Calculated properties

GaMoNi6 (P4/mmm) | r2SCAN | reflectivity for light of wavelength 450 nm 64 % | reflectivity for light of wavelength 550 nm 67 % | reflectivity for light of wavelength 633 nm 66 % | reflectivity for light of wavelength 650 nm 68 %
BaGe2Rh2 (I4/mmm) | r2SCAN | reflectivity for light of wavelength 450 nm 42 % | reflectivity for light of wavelength 550 nm 44 % | reflectivity for light of wavelength 633 nm 50 % | reflectivity for light of wavelength 650 nm 51 %
Ga2Pd3Sr3 (Cmcm) | r2SCAN | reflectivity for light of wavelength 450 nm 48 % | reflectivity for light of wavelength 550 nm 58 % | reflectivity for light of wavelength 633 nm 61 % | reflectivity for light of wavelength 650 nm 62 %
Au3GeLa (Cm) | r2SCAN | reflectivity for light of wavelength 450 nm 49 % | reflectivity for light of wavelength 550 nm 58 % | reflectivity for light of wavelength 633 nm 64 % | reflectivity for light of wavelength 650 nm 66 %
Co2IrTi3 (P4/mmm) | r2SCAN | reflectivity for light of wavelength 450 nm 52 % | reflectivity for light of wavelength 550 nm 50 % | reflectivity for light of wavelength 633 nm 49 % | reflectivity for light of wavelength 650 nm 49 %
AuHo2 (Pnma) | r2SCAN | reflectivity for light of wavelength 450 nm 45 % | reflectivity for light of wavelength 550 nm 52 % | reflectivity for light of wavelength 633 nm 54 % | reflectivity for light of wavelength 650 nm 54 %
Ba2CCo2Ge2 (P-1) | r2SCAN | reflectivity for light of wavelength 450 nm 38 % | reflectivity for light of wavelength 550 nm 40 % | reflectivity for light of wavelength 633 nm 43 % | reflectivity for light of wavelength 650 nm 43 %
Ag2PdPt3 (P-3m1) | r2SCAN | reflectivity for light of wavelength 450 nm 59 % | reflectivity for light of wavelength 550 nm 65 % | reflectivity for light of wavelength 633 nm 70 % | reflectivity for light of wavelength 650 nm 71 %
La6As3PS2 (C2/m) | r2SCAN+rVV10 | reflectivity for light of wavelength 450 nm 29 % | reflectivity for light of wavelength 550 nm 29 % | reflectivity for light of wavelength 633 nm 27 % | reflectivity for light of wavelength 650 nm 26 %
CaMg8 (I4/mmm) | r2SCAN | reflectivity for light of wavelength 450 nm 85 % | reflectivity for light of wavelength 550 nm 86 % | reflectivity for light of wavelength 633 nm 86 % | reflectivity for light of wavelength 650 nm 86 %
ThFe4Al8 (I4/mmm) | r2SCAN | reflectivity for light of wavelength 450 nm 53 % | reflectivity for light of wavelength 550 nm 54 % | reflectivity for light of wavelength 633 nm 55 % | reflectivity for light of wavelength 650 nm 55 %
SbSnTe3 (P21/m) | r2SCAN+rVV10 | reflectivity for light of wavelength 450 nm 63 % | reflectivity for light of wavelength 550 nm 57 % | reflectivity for light of wavelength 633 nm 54 % | reflectivity for light of wavelength 650 nm 54 %
Ga4Pd5Pt4 (I4/m) | r2SCAN | reflectivity for light of wavelength 450 nm 48 % | reflectivity for light of wavelength 550 nm 56 % | reflectivity for light of wavelength 633 nm 60 % | reflectivity for light of wavelength 650 nm 60 %
Cu5La4Pt2 (P2/m) | r2SCAN | reflectivity for light of wavelength 450 nm 46 % | reflectivity for light of wavelength 550 nm 48 % | reflectivity for light of wavelength 633 nm 53 % | reflectivity for light of wavelength 650 nm 54 %
Ca2Ga3Si (Cm) | r2SCAN | reflectivity for light of wavelength 450 nm 60 % | reflectivity for light of wavelength 550 nm 48 % | reflectivity for light of wavelength 633 nm 49 % | reflectivity for light of wavelength 650 nm 50 %
ordered Mg1.5Zn1.5Ag (Pmmm) | r2SCAN | reflectivity for light of wavelength 450 nm 80 % | reflectivity for light of wavelength 550 nm 81 % | reflectivity for light of wavelength 633 nm 79 % | reflectivity for light of wavelength 650 nm 79 %
P2SiZr (Pm) | r2SCAN | reflectivity for light of wavelength 450 nm 51 % | reflectivity for light of wavelength 550 nm 48 % | reflectivity for light of wavelength 633 nm 45 % | reflectivity for light of wavelength 650 nm 46 %
Au2InTi (Fm-3m) | r2SCAN | reflectivity for light of wavelength 450 nm 57 % | reflectivity for light of wavelength 550 nm 53 % | reflectivity for light of wavelength 633 nm 50 % | reflectivity for light of wavelength 650 nm 49 %
Ir2NbSi (Cmcm) | r2SCAN | reflectivity for light of wavelength 450 nm 54 % | reflectivity for light of wavelength 550 nm 56 % | reflectivity for light of wavelength 633 nm 58 % | reflectivity for light of wavelength 650 nm 58 %
Ag2GaLa8 (C2/m) | r2SCAN | reflectivity for light of wavelength 450 nm 62 % | reflectivity for light of wavelength 550 nm 66 % | reflectivity for light of wavelength 633 nm 67 % | reflectivity for light of wavelength 650 nm 67 %
La2IrAgGe4 (Amm2) | r2SCAN | reflectivity for light of wavelength 450 nm 46 % | reflectivity for light of wavelength 550 nm 47 % | reflectivity for light of wavelength 633 nm 50 % | reflectivity for light of wavelength 650 nm 50 %
Cr2PtRh (I-4m2) | r2SCAN | reflectivity for light of wavelength 450 nm 58 % | reflectivity for light of wavelength 550 nm 64 % | reflectivity for light of wavelength 633 nm 65 % | reflectivity for light of wavelength 650 nm 65 %
Au9Pd2Pt (P4/mmm) | r2SCAN | reflectivity for light of wavelength 450 nm 54 % | reflectivity for light of wavelength 550 nm 51 % | reflectivity for light of wavelength 633 nm 60 % | reflectivity for light of wavelength 650 nm 61 %
CuRhY (P-6m2) | r2SCAN | reflectivity for light of wavelength 450 nm 58 % | reflectivity for light of wavelength 550 nm 55 % | reflectivity for light of wavelength 633 nm 55 % | reflectivity for light of wavelength 650 nm 55 %